monoclinic Pd8Al2Sb (C2/m, no. 12), (100)-oriented surface, slab thickness = 19.8 Å
functional: r2SCAN+SOC
remark: doubtful: it includes the strain energy of another functional's geometry
γ_surf: 1.7 J/m²

orthorhombic CsO (Cmce, no. 64), P dopant on an O site (P_{O}), 1/16 substitution
functional: TASK
remark: doubtful
computed widest band gap in the vicinity of the Fermi level: 1.889 eV

orthorhombic Ta8Ga2AlGeC4 (Imm2, no. 44)
functional: r²SCAN
density of states within about 0.4 eV of the Fermi energy: 0.362 states/eV per atom
mixing enthalpy with respect to P-6m2 Ta4GaAlC2 and P-6m2 Ta4GaGeC2: 13.07 meV atom⁻¹

Nb5WSn2 (P-4m2)
functional: r²SCAN
computed band gap: 0.0 eV

Rb3NiO2, (100)-oriented slab, approximately 9 Å thick, with K on the outermost Rb sites
functional: optB88-vdW
magnetic moment: 0.2 μB per atom

ReFeP, (010)-oriented slab, approximately 8 Å thick, with Cr on the outermost Fe sites
functional: HSE
magnetic moment: 0.8 μB per atom

tetragonal InGa2As3 (P-4m2, no. 115), neutral In-on-Ga antisite defect (In_{Ga}) (site 2 of 3), periodic cell with 24 atoms
functional: HSE
computed widest band gap in the vicinity of the Fermi level: 0.897 eV
computed HOMO-LUMO energy gap ΔE_HL: 0.897 eV

Ti3TaC (C2/m), O substituting for C, 1 in 6
functional: GGA-PBEsol
substitutional energy: -4.0 eV

monoclinic CsTlTeSe2 (C2/m, no. 12), (010)-oriented surface, slab thickness = 10.7 Å
functional: PBEsol+D3(BJ)
remark: doubtful: it includes the strain energy of another functional's geometry
γ_surf: 0.4 J/m²

Ta2Fe3Co (P63/mmc), (10-10) surface, 8.1 Å film
functional: r²SCAN
magnetic moment: 1.5 μB per atom

CaTl2Br4 (C2/m)
functional: HSE
mean atomic volume: 37 Å³ per atom

trigonal RbScFeCl6 (P312, no. 149)
functional: HSE
computed HOMO-LUMO energy gap ΔE_HL: 3.727 eV
maximum local spin moment: 3.657 Bohr magnetons